Simulation summary

KC2N2Br (C2/m) by WC (remark: without LO-TO splitting) => highest optical phonon frequency at Γ 2111 1/cm
AgAuSb4 (P2/m) by optPBE-vdW => formation enthalpy 0.05 eV per atom